Computed values

| crystal | symmetry | case | method | semi-local DFT ionization potential (IP) [eV] | E_vac − E_CBM (semilocal DFT) [eV] |
|---|---|---|---|---|---|
| rhombohedral Sb2Te3 | R-3m | (0001) surface | r2SCAN+rVV10 | 4.65 | 4.35 |